crystal; space group; system; theory; remark; result
bare Ru(0001) surface; -; inhibitor layer of pyridine (bound by pyridine → pyridine*), inhibitor coverage 0.6 nm⁻² (molecules), 1.57 nm² cell; transition-state theory on rev-vdW-DF2//r²SCAN+rVV10; r2SCAN+rVV10 missed its lab check on layers' densities and losses; "log10 of the rate constant for non-dissociative desorption in s⁻¹ at 150 °C -11.3; log10 of the rate constant for non-dissociative desorption in s⁻¹ at 250 °C -5.7; log10 of the rate constant for non-dissociative desorption in s⁻¹ at 350 °C -1.9; log10 of the rate constant for non-dissociative desorption in s⁻¹ at 450 °C 0.8"
wurtzite AlN with 18.8% Ca on the cation sublattice compensated by V_N on 6.25% of N sites; -; single-domain, fully relaxed Al₃₉Ca₉N₄₅ supercell, one special quasi-random structure; r²SCAN+rVV10; not checked against measurements; "elastic tensor component C11 268 GPa; elastic tensor component C12 122 GPa; elastic tensor component C13 97 GPa; elastic tensor component C33 222 GPa; elastic tensor component C44 87 GPa"
amorphous indium gallium zinc oxide with an atomic ratio of In:Ga:Zn = 3:1:1; -; "O atom (neighbours Zn at 1.94 Å (which has 4 O), In at 2.01 Å (5 O), In at 2.10 Å (6 O), Zn at 2.19 Å (4 O); 2.2 Å from the defect) at an O vacancy (charge +2; the missing O was bonded to 2 In, 1 Ga and 1 Zn; nearest metals Zn at 2.1 Å, In at 2.4 Å, Ga at 2.5 Å, In at 2.7 Å and Zn at 3.3 Å), convolved with a 1 eV broadening function, energies calibrated on the observed peak of ZnO"; r²SCAN with half a core hole; "such values missed their lab check; a learned potential made the glass; includes a lasting rearrangement of the glass"; "O K-edge absorption onset at a cross section of 0.25 Mb 531.61 eV; O K-edge absorption centroid position in the 528–548 eV window 538.87 eV; oxygen K-edge absorption peak energy (1st of 3 peaks) 534.1 eV; O K-edge absorption peak energy (2nd of 3 peaks) 536.2 eV; photon energy at the 3rd of 3 O K-edge absorption maxima 540.2 eV"
single gas-phase pair of neutral Fe and Se atoms; -; pair energy minus the sum of the isolated-atom energies, lowest state found; scalar-relativistic CCSD(T); not checked against measurements; "potential energy of interaction with the atoms 0.4 Å apart 2772.6 eV; potential energy of interaction with the atoms 0.45 Å apart 1937.5 eV; potential energy of interaction with the atoms 0.5 Å apart 1401.6 eV; potential energy of interaction with the atoms 0.6 Å apart 792.5 eV; potential energy of interaction with the atoms 0.7 Å apart 469.7 eV; potential energy of interaction with the atoms 0.8 Å apart 281.6 eV"
conversion of surface-bound Si₂H₆ to surface-bound SiH₃SiH₂ and one H adatom on Rh(111) with acac preadsorbed at an areal density of 1.9 nm⁻²; -; 1.57 nm² cell, acac: acetylacetonate; harmonic transition-state theory on optB88-vdW//rev-vdW-DF2; "the same calculation in rev-vdW-DF2 missed its lab check on clean surfaces' barriers; a bond is so stretched that an adsorbate may be little more than its pieces; an adsorbed state may be short-lived; the saddle is mainly another motion than the bond's breaking"; 300 °C reverse rate constant per site at unit coverages, log10(k/s⁻¹) -23.6
gas-phase ion-pair formation e⁻ + Ir(chd) → Ir⁻ + chd⁺ + e⁻; -; chd: 1,3-cyclohexadiene; CCSD(T)//ωB97X-D3(BJ); "not checked against measurements; some of this molecule's thresholds have a large triples correction"; thermochemical threshold at 0 K 9.03 eV
gaseous Si(NH2)4; -; name: tetraaminosilane; binary-encounter-Bethe (BEB) theory on Hartree-Fock orbitals with an ωB97M-V threshold; not checked against measurements; "total ionization cross section at an incident electron energy of 70 eV 13.3 Å²; total ionization cross section at an incident electron energy of 100 eV 13.1 Å²; total ionization cross section at an incident electron energy of 200 eV 10.5 Å²; total ionization cross section at an incident electron energy of 500 eV 6.20 Å²; total ionization cross section at an incident electron energy of 1000 eV 3.77 Å²"
amorphous Ga2O3; -; "Ga atom (bonded to 4 O; 3.59 Å from the defect) at an O vacancy (charge 0; the missing O was bonded to 3 Ga; nearest metals Ga at 1.4 Å, Ga at 1.5 Å, Ga at 2.3 Å, Ga at 3.2 Å and Ga at 3.6 Å)"; HSE06 on r²SCAN geometries; "such values missed their lab check; a learned potential made the glass"; nuclear quadrupole coupling constant C_Q of ⁷¹Ga -14.0 MHz
amorphous SiOₓ with x = 1.75 (modelled as Si40O70); -; reaction Si-Si + HF → Si-F + H-Si of one molecule with one Si-Si bond, at one 2.32 Å bond picked as typical, with the attacked Si bonded to 3 O and 1 Si, and the leaving Si to 2 O and 2 Si at angles of 106°, 106° and 117° to the bond, at the transition state; r²SCAN+rVV10; "the glass is a bond-switching model; other bonds change too"; "net charge on the attacked Si by Bader partitioning 3.06 e; leaving Si Bader charge 1.99 e; Bader charge on the F atom of the molecule -0.73 e; Bader charge of the transferred hydrogen -0.49 e"
the aqueous equilibrium [Ni(NH3)5(H2O)]²⁺ + NH3 ⇌ [Ni(NH3)6]²⁺ + H2O; -; -; ωB97M-V/SMD//B3LYP-D4 with no outer waters; "this method missed its lab check; the method's mean absolute error on like measurements is 8.1 log units"; "log10 of the complex formation constant at 25 °C 1.8; ΔG°_rxn(25 °C) -10.5 kJ/mol"
Ti(OiPr)4 adsorbed on amorphous HfO2 with 6.7 OH per nm²; -; molecular adsorption, coverage 0.42 nm⁻²; r²SCAN+rVV10; one small patch, and a learned potential made the glass; "surface deformation energy 1.59 eV; adsorbate preparation energy 1.93 eV; interaction energy (E_int) of the distorted fragments, adsorbate and surface -6.08 eV; nonlocal vdW term of the adsorption energy -1.06 eV"
HfZrO₄; Pc, #7; iron substituting for hafnium (FeHf), polar orthorhombic phase, Hf and Zr in alternate (001) planes, charge 0, spin 3, about C1 symmetry, nucleus: O with 1 Fe at 2.07 Å, 1 Hf at 2.11 Å and 2 Zr at 2.13 to 2.25 Å, 2.07 Å from the atom with the most spin; r²SCAN on HSE06 geometries; "a lower, rearranged state exists; in a test radical the isotropic part was over 25% off the all-electron value"; "¹⁷O hyperfine coupling (Axx + Ayy + Azz)/3 -9.86 MHz; ¹⁷O anisotropic HFCC A_aniso (A∥ = A_iso + 2A_aniso) -2.89 MHz"